We ran DFT (r2SCAN) on Ga16Sn7TcO32 (Cm) and found that its bulk modulus is 61 GPa.